- Zr3As2P (space group P-3m1): r2SCAN imaginary part of the interband dielectric function at 3 eV 12, imaginary part of the interband dielectric function at 5 eV 11
- Sc2PtSi3 (space group Fmmm): r2SCAN imaginary part of the interband dielectric function at 0.5 eV 24, imaginary part of the interband dielectric function at 0.75 eV 24, imaginary part of the interband dielectric function at 1 eV 18, imaginary part of the interband dielectric function at 1.25 eV 16, imaginary part of the interband dielectric function at 1.5 eV 16, imaginary part of the interband dielectric function at 2 eV 24
- Sc4C2BiAs (space group P-6m2): r2SCAN imaginary part of the interband dielectric function at 0.5 eV 8.5, imaginary part of the interband dielectric function at 0.75 eV 12, imaginary part of the interband dielectric function at 1 eV 15, imaginary part of the interband dielectric function at 1.25 eV 11, imaginary part of the interband dielectric function at 1.5 eV 8.3, imaginary part of the interband dielectric function at 2 eV 14
- BaMg2Si2 (space group P21/m): r2SCAN imaginary part of the interband dielectric function at 3 eV 21, imaginary part of the interband dielectric function at 5 eV 5.8
- Hf5Ru4Ag (space group P4/mmm): r2SCAN imaginary part of the interband dielectric function at 3 eV 14, imaginary part of the interband dielectric function at 5 eV 13
- Fe5Si3 (space group Im-3m): r2SCAN imaginary part of the interband dielectric function at 3 eV 18, imaginary part of the interband dielectric function at 5 eV 8.0
- SbTe2 (space group Cmce): r²SCAN+rVV10 imaginary part of the interband dielectric function at 3 eV 18, imaginary part of the interband dielectric function at 5 eV 3.9
- Mg5Rh3 (space group Cmmm): r2SCAN imaginary part of the interband dielectric function at 0.5 eV 78, imaginary part of the interband dielectric function at 0.75 eV 68, imaginary part of the interband dielectric function at 1 eV 44, imaginary part of the interband dielectric function at 1.25 eV 30, imaginary part of the interband dielectric function at 1.5 eV 24, imaginary part of the interband dielectric function at 2 eV 16
- DyFe2Si2 (space group I4/mmm): r2SCAN imaginary part of the interband dielectric function at 3 eV 12, imaginary part of the interband dielectric function at 5 eV 7.8
- Ba2Au2P (space group C2/m): r²SCAN+rVV10 imaginary part of the interband dielectric function at 3 eV 8.9, imaginary part of the interband dielectric function at 5 eV 5.3
- MgRh5Zn6 (space group Immm): r2SCAN imaginary part of the interband dielectric function at 3 eV 9.5, imaginary part of the interband dielectric function at 5 eV 8.8
- ZrIr7 (space group Fm-3m): r2SCAN imaginary part of the interband dielectric function at 3 eV 24, imaginary part of the interband dielectric function at 5 eV 9.9
- La2Rh3IrGa4 (space group P-4m2): r2SCAN imaginary part of the interband dielectric function at 0.5 eV 53, imaginary part of the interband dielectric function at 0.75 eV 46, imaginary part of the interband dielectric function at 1 eV 38, imaginary part of the interband dielectric function at 1.25 eV 34, imaginary part of the interband dielectric function at 1.5 eV 27, imaginary part of the interband dielectric function at 2 eV 19
- La3Pd4Al4 (space group I-43m): r2SCAN imaginary part of the interband dielectric function at 3 eV 8.5, imaginary part of the interband dielectric function at 5 eV 7.1
- SrCaCuGe3 (space group Fmmm): r2SCAN imaginary part of the interband dielectric function at 3 eV 13, imaginary part of the interband dielectric function at 5 eV 7.0
- Sc5Pt4Si6 (space group Immm): r2SCAN imaginary part of the interband dielectric function at 3 eV 17, imaginary part of the interband dielectric function at 5 eV 9.7